Task: estimate the DD-PBE0 on HSE06 geometries result for the complex formed by oxygen-site nitrogen and oxygen-site nitrogen (N$_{O}$–N$_{O}$) in hexagonal germanium dioxide (charge -1, spin 1/2, about C1 symmetry, nucleus: Ge with 3 O at 1.74 to 1.77 Å and 1 N at 1.81 Å, 1.81 Å from the atom with the most spin) (remark: this charge is never the stable one).
Answer: ⁷³Ge quadrupolar coupling constant 31.7 MHz and Voronoi spin population of the atom -0.003 electrons

Task: estimate the PBEsol on r2SCAN geometries result for the recoil ejection of ZrF from the surface of fluorinated monoclinic ZrO$_{2}$($\bar{1}$11) surface with 18.0 F atoms per nm² (ZrF pushed outward along the surface normal as a whole, 3 Zr-O and 4 Zr-F bonds to the substrate, Zr 1.80 Å under the highest atom, 1.33 nm² surface cell, 0 K) (remark: not checked against measurements).
Answer: unrelaxed removal energy of neutral ZrF (all atoms fixed) 19.70 eV

Task: estimate the HISS result for lanthanum-site bismuth (Bi$_{La}$) in A-lanthanum oxide (total magnetic moment 1 μB for q = +1 and 0 μB for q = 0) (remark: one charge is never the lowest (negative U); such barriers missed their lab check, and real ones can be far lower).
Answer: classical thermal barrier for electron capture from the 1D configuration-coordinate model, starting charge state +1 2.46 eV

Q: What does ωB97M-V/C-PCM//B3LYP-D4 give for the oxidative attack of H$_{2}$O$_{2}$ on the Si–Ge bond of the Si(OH)F$_{2}$–GeH$_{3}$ cluster model of SiGe in water (explicit solvation by 3 extra waters, 1 molar etchant, oxidation in more than one elementary step) (remark: this method missed its lab check; in ωB97M-V/SMD it lies below a neighboring minimum, so is no barrier from that side)?
A: The free energy of TS1 (Si–O formation with H transfer) relative to the isolated reactants at 25 °C is 46.3 kJ mol⁻¹.

Q: What does r2SCAN+rVV10 give for the ligand transfer F* + Zn(CH3)2 → CH3* + ZnF(CH3), which hands CH3 to a top In atom (originally bonded to 3 O and 3 F) on surface-fluorinated bixbyite In$_{2}$O$_{3}$(111) (F coverage: 3.4 atoms/nm²) (surface unit cell of 1.78 nm²)?
A: The length of the newly formed C-In bond in the product is 2.20 Å.

Task: estimate the RPBE result for a regular Hf-O bond near the interface of HfO2/nitrided SiO2 on Si(001) (1.1 Å into the amorphous SiO2 from interface 2, the first interface of SiO2 with HfO2, total charge 0, reaction: Hf-O + HF → Hf-F + H-O) (remark: one path at one site in one model; may include a change elsewhere in the stack; the end is hardly a minimum; not checked against measurements).
Answer: relative energy of the final state (zero: separated neutral site and HF gas molecule) 2.11 eV

Task: estimate the r2SCAN+rVV10 result for the band of the O-H stretch of weakly hydrogen-bonded OH bonded to Ti (2 modes per cell) on hydroxylated anatase TiO2(001), with 4.7 terminal OH per nm² (1.3 nm² cell) (remark: not checked against measurements; the real surface's full reconstruction is left out).
Answer: infrared intensity I$_{⊥}$ (per cell, field perpendicular to the surface plane) 17 km/mol

Q: What does PBEsol ΔSCF on HSE06 geometries give for a Si atom (bonded to 1 O at 1.69 Å, 1 N at 1.75 Å and 2 Si at 2.33 to 2.36 Å; bonded to the added O; 1.2 Å into the Si from the interface) at a regular Si-Si bond with added H and OH (charge 0; 1.0 Å into the Si from the interface) in a stack of nitrided SiO$_{2}$ on (001) silicon (remark: atoms' shifts narrowly missed their lab check; one small model of the interface; the frozen core made Si's shifts 12% too large in test molecules)?
A: The binding-energy shift of the Si 2p photoemission line from its mean position in the defect-free Si interior is 1.35 eV, the Si 2p initial-state shift with respect to the average binding energy in the interior of the silicon without the defect is 0.81 eV and the core-hole relaxation contribution to the Si 2p photoelectron binding-energy shift, with zero at the mean line inside the defect-free silicon is 0.54 eV.